Computed values

ZnInGaO₄ [R3m, rhombohedral], Mn_In defect, ordered host, defect charge +1, spin moment 3 μ_B per defect, carrier scattering of phonons omitted, defect density 1E20/cm³, direction-averaged; PBEsol (partly with r²SCAN force constants) + T-matrix and Boltzmann transport (remark: the same calculation in r2SCAN missed its lab check on dopants that give free carriers; the defect's scattering is probably a little low; leaves out scattering by the defect's spin or reorientation; the change in the bonds probably reaches beyond the atoms calculated; the real, disordered material conducts heat much less well; probably a little high, from the phonon mesh); reduction of the lattice thermal conductivity at 300 K 11 %; added thermal resistivity at 300 K 5.2 m K/kW
c-BN, Alᵢ defect, charge state +1, free-carrier scattering neglected, defect concentration 1 × 10²⁰ cm⁻³; r²SCAN + T-matrix and Boltzmann transport (remark: this method missed its lab check on dopants that give free carriers; the defect's scattering is probably a little low); reduction of the lattice thermal conductivity at 300 K 73 %; added thermal resistivity at 300 K 3.3 m K/kW
beta-Ga₂O₃, Ni_Ga defect, 1×10²⁰ defects per cm³ on octahedral gallium sites, each of charge +1, ignoring scattering by free electrons and holes, mean over crystal directions; r²SCAN + T-matrix and Boltzmann transport (remark: this method missed its lab check on dopants that give free carriers; the defect's scattering is probably a little low; the change in the bonds probably reaches beyond the atoms calculated; probably a little high, from the phonon mesh); reduction of the lattice thermal conductivity at 300 K 6.4 %; added thermal resistivity at 300 K 3.6 m K/kW
bixbyite In₂O₃ [Ia3̄, cubic], Bi_In defect, In site with C2 symmetry, charge state +2, free-carrier scattering neglected, defect concentration 1 × 10²⁰ cm⁻³; PBEsol (partly with r²SCAN force constants) + T-matrix and Boltzmann transport (remark: the same calculation in r2SCAN missed its lab check on dopants that give free carriers; the defect's scattering is probably a little low); reduction of the lattice thermal conductivity at 300 K 8.9 %; added thermal resistivity at 300 K 7.6 m K/kW
C [Fd-3m], interstitial Cu, charge -2, 1 unpaired electron, no free-carrier scattering, 1e20 defects/cm³; PBEsol (partly with r²SCAN force constants) + T-matrix and Boltzmann transport (remark: the same calculation in r2SCAN missed its lab check on dopants that give free carriers; leaves out scattering by the defect's spin or reorientation; from a small supercell, whose images affect the defect strongly); reduction of the lattice thermal conductivity at 300 K 86 %; added thermal resistivity at 300 K 2.7 m K/kW
MgO [Fm-3m], interstitial Na, charge +1, no free-carrier scattering, 1e20 defects/cm³; PBEsol (partly with r²SCAN force constants) + T-matrix and Boltzmann transport (remark: the same calculation in r2SCAN missed its lab check on dopants that give free carriers; the defect's scattering is probably a little low; may not be converged in the phonon mesh); reduction of the lattice thermal conductivity at 300 K 37 %; added thermal resistivity at 300 K 11 m K/kW
ZnTe [F-43m], Sn on Zn's site, neutral, Sn relaxed off the site, like an interstitial beside a vacancy, 1e20 defects/cm³; PBEsol (partly with r²SCAN force constants) + T-matrix and Boltzmann transport (remark: the same calculation in r2SCAN missed its lab check); reduction of the lattice thermal conductivity at 300 K 62 %; added thermal resistivity at 300 K 77 m K/kW